LDA predicts that HfTaSe2Te2 (Pm) has a N(E) within ~0.2 eV of E$_{F}$ of 0.457 states/eV per atom.

PBEsol predicts that the ZrVNi$_{4}$(1 0 0) surface (No. 12) (film 3.9 angstroms in thickness) has a N(E) within ~0.2 eV of E$_{F}$ of 1.524 states/eV per atom.

LDA predicts that the MnZnTe$_{2}$(10$\bar{1}$0) surface (No. 164) (film 14.2 angstroms in thickness) has a N(E) within ~0.2 eV of E$_{F}$ of 0.428 states/eV per atom, an electron spin polarization in an energy window around E$_{F}$ of 0.90 % and a highest spin moment of any atom of 4.351 μB.

PBE gives the (110) surface of HfTiN2 (P4/mmm) (8.7 Å film) a N(E) within ~0.2 eV of E$_{F}$ of 0.446 states/eV per atom.

PBEsol gives the CrPtTe$_{4}$(10$\bar{1}$0) surface (No. 164) (film 10.3 angstroms in thickness) a N(E) within ~0.2 eV of E$_{F}$ of 0.553 states/eV per atom, an electron spin polarization in an energy window around E$_{F}$ of 21.16 % and a highest spin moment of any atom of 2.748 μB.

PBE predicts that CdSnTe$_{3}$ (No. 160) has a N(E) within ~0.2 eV of E$_{F}$ of 0.575 states/eV per atom.

PBEsol gives the Zr$_{5}$CN$_{4}$(1 0 0) surface (No. 12) (film 18.7 angstroms in thickness) a N(E) within ~0.2 eV of E$_{F}$ of 0.319 states/eV per atom.

PBEsol gives the MnZn(1 1 0) surface (No. 221) (film 10.4 angstroms in thickness) a N(E) within ~0.2 eV of E$_{F}$ of 0.776 states/eV per atom, an electron spin polarization in an energy window around E$_{F}$ of -58.44 % and a highest spin moment of any atom of 3.363 μB.

PBEsol predicts that ordered Ta$_{0.5}$Nb$_{0.5}$Ru (No. 123) has a N(E) within ~0.2 eV of E$_{F}$ of 0.839 states/eV per atom, a Fermi-surface average of v$_{F}$ of 4.141 10⁵ m/s, an isotropic shear modulus μ (Hill approximation) of 88.15 GPa, a Young's modulus (Voigt–Reuss–Hill average) of 237.1 GPa, a stiffness matrix element C11 of 426.6 GPa and a stiffness matrix element C12 of 151.7 GPa.

vdW-DF predicts that the ordered Sn$_{0.25}$Ge$_{0.75}$(0 0 1) surface (No. 12) (21.4 Å thick hydrogen-passivated film) (remark: doubtful) has a N(E) within ~0.2 eV of E$_{F}$ of 0.015 states/eV per atom.

LDA gives the rock-salt CdSe(1 1 0) surface (film 8.0 angstroms in thickness) a N(E) within ~0.2 eV of E$_{F}$ of 0.096 states/eV per atom.

RPBE predicts that the HfTiNbN$_{3}$(1 1 0) surface (No. 107) (film 4.4 angstroms in thickness) has a N(E) within ~0.2 eV of E$_{F}$ of 0.530 states/eV per atom.

PBEsol predicts that the CrB-type VB(0 0 1) surface (film 10.4 angstroms in thickness) has a N(E) within ~0.2 eV of E$_{F}$ of 0.478 states/eV per atom.

PBEsol predicts that the PbSn(1 1 0) surface (No. 51) (film 11.8 angstroms in thickness) has a N(E) within ~0.2 eV of E$_{F}$ of 0.570 states/eV per atom.

r2SCAN gives the Th$_{2}$Al(1 0 1) surface (No. 140) (film 6.7 angstroms in thickness) a N(E) within ~0.2 eV of E$_{F}$ of 1.308 states/eV per atom.

LDA predicts that the Ni$_{3}$Sn$_{4}$(0 0 1) surface (No. 12) (film 10.2 angstroms in thickness) has a N(E) within ~0.2 eV of E$_{F}$ of 0.648 states/eV per atom.